As measured, unstrained SnO2 (rutile, P42/mnm) has a highest zone-centre phonon of 782 cm⁻¹ (single crystal, B2g).
Q: What does PW91 give for rutile SnO₂ (P4₂/mnm) (+1.5% (001) biaxial strain) (remark: without LO-TO splitting)?
A: The top optical phonon is 675 cm⁻¹.

Q: What does MS2 give for Sr₂PdZnSi₆ (Cm) (at 20 GPa)?
A: The density of states within about 0.2 eV of the Fermi level is 0.201 states/eV per atom.

Q: What does DFT-PBEsol give for a 2D sheet of W₂S₃Se (in-plane uniaxial ε = +1%, ⊥ shortest lattice translation, other dimensions kept constant) (remark: doubtful)?
A: The electron affinity is 3.61 eV.

Task: estimate the DFT (r2SCAN) result for RuPt (P4/mmm) (+1.6% (001) biaxial strain).
Answer: lowest optical phonon at the zone centre (negative if imaginary) 156.6 cm⁻¹